Within vdW-DF-cx, Zn2SnSiP4 (C2) (remark: doubtful: it includes the strain energy of another functional's geometry) is found to have an energy of mixing from ZnSnP2 and ZnSiP2 in the I-42d structure of 6.938 meV/atom.